| compound | symmetry | theory | E_form [eV atom⁻¹] | experiment |
|---|---|---|---|---|
| Lu7Pt16Cu8Be | Imm2 | r²SCAN | -0.84 | - |
| C2MoPtRe2 | P-6m2, no. 187 | r²SCAN | -0.04 | - |
| BaCu2Te2 | Pnma | HSE06+D3 | -0.96 | - |
| Na2Sr7O8 | P-3m1 | r2SCAN+rVV10 | -2.74 | - |
| rock salt magnesium telluride | - | r2SCAN+rVV10 | -0.99 | MgTe (wurtzite, P63mc): formation enthalpy -209.2 kJ/mol (298 K) |
| YAl26B54 | P6/mmm | r²SCAN | -0.05 | - |
| AsPSc2 | R-3m, no. 166 | r²SCAN | -1.64 | - |
| AuInS2 | P42/m | HSE06+D3 | -0.34 | - |
| C2Hf5N8Sc5 | R-3m, no. 166 | r²SCAN | -1.94 | - |
| O8Sn6Ti | F-43m, no. 216 | r²SCAN | -1.72 | - |
| Mg4O9Sb2 | P-3c1, no. 165 | HSE06 | -2.17 | - |
| FeGeMg3O6 | C2, no. 5 | HSE06 | -2.24 | - |
| YPdSb | Pnma | r2SCAN+rVV10 | -1.17 | - |
| antimonic oxide | C2/c, no. 15 | r²SCAN | -1.40 | formation enthalpy -234 kcal/mol (298 K) |
| BeHgSi2As4 | I-4 | HSE06 | -0.14 | - |
| Ag32N16O16S7Se | P1, no. 1 | r2SCANh | 0.00 | - |
| C12GeSi11 | R3m, no. 160 | HSE06+D3 | -0.29 | - |
| AuLa5Te4 | C2/m, no. 12 | r2SCAN+rVV10 | -1.63 | - |
| InMnO8P2 | P-1, no. 2 | r2SCAN+U | -2.34 | - |
| AgCuSnTe3 | P21/m, no. 11 | r2SCAN+rVV10 | -0.08 | - |
| K2Ba4C12H7 | P-3m1, no. 164 | r2SCAN+rVV10 | -0.30 | - |
| Hf12Mo4N15 | P4/mmm, no. 123 | r²SCAN | -1.54 | - |
| Ba4CaLaFe6O16 | P4/mmm | r2SCAN+U | -2.43 | - |
| N8Sc5Zr3 | R-3m, no. 166 | r²SCAN | -2.13 | - |